crystal & symmetry & case & method & V/N [Å³ per atom] \\
\hline
In6PAs5 & C222 & +3% biaxial strain in the (100) plane & PET-MAD-S 1.6 (machine-learned potential) & 29 \\
MgZn$_2$O$_3$ & P3m1 & +2.4% uniaxial deformation along [11$\bar{2}$0] & SevenNet-l3i5+D3(BJ) (machine-learned potential) & 12 \\
BaAg$_2$GeSi & I4mm & - & DFT-r2SCAN & 22 \\
ScGe$_2$BiSe$_5$ & R3m & - & optPBE-vdW & 27 \\